Computed values

crystal & system & theory & remark & TS energy relative to separated reactants [eV] & barrier height measured from the adsorbed state [eV] & shift of the transition-state energy by the inhibitor, inhibited less uninhibited surface, each at its best site [eV] \\
\hline
dried amorphous SiO2, with strained, exposed Si and 1.4 free OH per nm² & reaction HfCl4 → HfCl3* + Cl* at a full inhibitor layer of aniline (bound by aniline → C6H6N* + H*; 1.4 per nm²), 1.45 nm² cell & ωB97M-V//r2SCAN+rVV10 & not checked against measurements; an unconfirmed saddle; one patch of a glass that a learned potential made; the slab has a lower form & 0.02 & 1.39 & 1.09 \\